Simulation summary

## alpha-Y₂TiO₅
r2SCAN results
bulk modulus: 148 GPa

## kyanite-type Al₂GeO₅ in P1̄, temperature: 300
r2SCAN results
lattice thermal conductivity along c at 300 K by the Boltzmann equation in r2SCAN: 22.69 W/(m K)

## O4 Sn1 Zr1 in P2/c
r2SCAN results
density: 6.21 g/cm³
energy above competing phases: 40 meV/atom
cohesive energy: 6.15 eV/atom

## PtCd in P4/mmm, spin-orbit: if heavy
the Boltzmann equation for a metal (r²SCAN, scaled by Ziman's formula, with PBEsol's spin-orbit correction) results
phonon-limited resistivity at 77 K by Ziman's formula in r2SCAN, with any correction for spin-orbit coupling: 0.91 μΩ cm

## Mo3 Re2 Tc3 in R32
isotropic Eliashberg theory in r²SCAN results
superconducting temperature by isotropic Eliashberg theory in r2SCAN: 14.5 K

## Al1 B2 O6 V1 in R3̄
r²SCAN+U results
bulk modulus: 216 GPa

## O4 Ta1 Ti1 in P4̄2₁m
r²SCAN+U results
shear modulus: 103 GPa
Young's modulus: 269 GPa

## Br2 La2 Te1 in R3̄m
r²SCAN+rVV10 results
contrast of the reflectance between polarisations at 555 nm: 3 points